Computed values

| Formula | Space group | Method | Result |
|---|---|---|---|
| trigonal Y3PSe2 | P-3m1 | DFT (r2SCAN) | shear modulus G 51.0 GPa; Young modulus 127 GPa; Poisson's ratio ν 0.25; ρ 5.34 g cm⁻³; bulk modulus 83.9 GPa; Ranganathan–Ostoja-Starzewski anisotropy index 1.1 |
| monoclinic Na2Fe3(PO4)3 | C2/c | r2SCAN+U | b-axis hole mass mh,b 7.3 m₀; hole effective mass at 15° from the c axis 16 m₀ |
| rhombohedral K3CeU3S8 | R-3m | hybrid DFT (HSE06) | theoretical VBM–CBM gap 0.1 eV |
| rhombohedral Tl2BaCaI6 | R3 | r2SCAN+rVV10 | theoretical Eg (direct) 3.98 eV; theoretical electronic band gap Eg with SOC included 3.28 eV |
| trigonal CsBaTa6Cl18 | P-31c | r2SCAN+rVV10 | number of electrons in occupied 3p states per Cl atom 5.4; DOS-weighted average of E − EF over occupied Cl 3p states -4.67 eV |
| triclinic Ni7Pd2As2 | P-1 | DFT (r2SCAN) | average QTAIM charge of Ni 0.11 e; average QTAIM charge of Pd -0.26 e; average QTAIM charge of As -0.12 e |
| Ti4VCo5 | P4/mmm | DFT (r2SCAN) | 450 nm reflectance 55 %; 550 nm reflectance 50 %; 633 nm reflectance 49 %; 650 nm reflectance 49 % |
| cubic Na6CdCl8 | Fm-3m | DFT (r2SCAN) | electron effective mass m* 0.53 m₀ |